Formula  Symmetry  Case  Theory  Remark  Result
Mg4HfTiO8  P-1  -  r2SCAN-L  -  computed E_gap 2.98 eV
C2MgN2Se2  P21/c, monoclinic  -  r2SCAN+D3(BJ)  -  mass density 2.875 g/cm^3; ⟨dNN⟩ 1.471 Å; unit-cell parameter a 5.491 Å; length of lattice vector b 3.882 Å; lattice parameter c 12.70 Å; ∠(a, c) of the conventional cell 91.42 deg
LaPbO2Br  I4mm  -  RS-DDH  -  computed E_gap 4.32 eV
Cd2SnCuO4  Imm2, orthorhombic  -  MACE-MPA-0 (machine-learned potential)  -  frequency of the lowest Γ-point optical mode (negative values denote imaginary frequencies) 46.96 cm-1
AuCu2GeTe4  P1, triclinic  -  SevenNet-0 (machine-learned potential)  -  ΔHf -0.14 eV/atom
FeCo2Ni2  R3m, rhombohedral  -0.75% biaxial strain parallel to (0001)  r2SCAN  -  magnetic moment 1.54 μB per atom
ordered Si0.5Ge0.5O2  I-4, tetragonal  -  G0W0+BSE  -  binding energy of the first direct exciton 1.500 eV; optical reflectance for 589 nm light 4.634 %; n(589 nm) 1.549; n(193 nm) 1.773; extinction coefficient k at 193 nm 0.000
TaNiGa2  P4/mmm, tetragonal  -  HSE06  doubtful  Fermi-surface average of vF 6.614 10⁵ m/s
Na2LiFeH6  P-3m1, trigonal  uud state  r2SCAN  -  max. atomic spin moment ms 1.113 Bohr magnetons; energy referenced to the calculation started from parallel spins 5.324 meV per Fe atom
Fe7Sn  I4/mmm  -3% uniaxial strain along [001], other dimensions held  PBEsol  -  strain energy 7.912 meV/atom; uniaxial normal stress (compression negative) -6.696 GPa
Zr3Au2  I4/mmm, tetragonal  -  r2SCAN  -  D(E) averaged from about 0.2 eV below to about 0.2 eV above EF 0.989 states/eV per atom; Voigt–Reuss–Hill shear modulus 51.73 GPa; modulus of elasticity (Hill average) 135.5 GPa; elastic stiffness c11 167.3 GPa; elastic stiffness c12 95.79 GPa; elastic stiffness c13 95.94 GPa
Al2Si2O7  Fd-3m, cubic  fixed Sc2Si2O7 cell  r2SCAN  without LO-TO splitting  ω_max(Γ) 875 cm-1
PbGe3  P3m1, trigonal  -  r2SCAN  -  mass density 6.569 g/cm^3; ⟨dNN⟩ 2.522 Å; unit-cell parameter a 3.851 Å; lattice parameter c 16.73 Å; average of the 4 shortest interatomic distances from the Pb site 3.590 Å
LaKF4  P4/mmm, tetragonal  -  r2SCAN  -  Voigt–Reuss–Hill shear modulus 29.76 GPa; modulus of elasticity (Hill average) 76.56 GPa; elastic stiffness c11 132.8 GPa; elastic stiffness c12 47.62 GPa; elastic stiffness c13 32.09 GPa
FeCu7  I4/mmm, tetragonal  fixed FePd7 cell  HSEsol  -  D(E) averaged from about 0.2 eV below to about 0.2 eV above EF 0.221 states/eV per atom; spin polarisation near the Fermi level 3.42 %; max. atomic spin moment ms 3.626 Bohr magnetons
W2Rh2CoAl5  P1, triclinic  P1 site ordering  HSE06  doubtful: it includes the strain energy of another functional's geometry  ΔE vs. C2/m order -0.073 meV/atom
Cu5AuSn2  Amm2, orthorhombic  -  PBEsol  -  D(E) averaged from about 0.2 eV below to about 0.2 eV above EF 0.259 states/eV per atom
Hf7TiC2N2  Pmm2  -  HSE06  -  D(E) averaged from about 0.4 eV below to about 0.4 eV above EF 0.342 states/eV per atom
In2GaAlSb4  Amm2  +1% biaxial strain in the (001) plane  r2SCAN  -  longest Sb–neighbour distance in the first coordination sphere 2.825 Å; strain component in the direction normal to (001) -1.000 %
Cs2TlGaCl6  P4/mmm, tetragonal  -  LAK  -  computed E_gap 0.00 eV
Hf2CrMn  Fm-3m  -  LDA  -  D(E) averaged from about 0.2 eV below to about 0.2 eV above EF 1.377 states/eV per atom; Fermi-surface average of vF 3.370 10⁵ m/s; spin polarisation near the Fermi level -45.13 %; max. atomic spin moment ms 1.454 Bohr magnetons
Cs2TlRhCl6  Fm-3m  -  PET-OMAD-S+D3(BJ) (machine-learned potential)  without LO-TO splitting  ω_max(Γ) 316 cm-1
In5GaN3Sb3  P3m1  -  r2SCAN  -  computed E_gap 0.00 eV
β-BaB2O4  -  -1% uniaxial deformation along [0001]  PBEsol  without LO-TO splitting  ω_max(Γ) 1519 cm-1